Computed values

| Crystal | Symmetry | Case | Functional | Lattice parameter a [Å] | Lattice parameter b [Å] | Cell length c [Å] | Average bond length at the dopant site (6 nearest neighbors) [Å] | ΔV/V (per-atom volumes) [%] |
|---|---|---|---|---|---|---|---|---|
| Mg<sub>3</sub>ZnO<sub>4</sub> | C2/c, No. 15 | Zn-site Cu (Cu<sub>Zn</sub>), site fraction 1/4 | DFT-r2SCAN | 10.27 | 5.996 | 5.147 | 2.128 | -0.138 |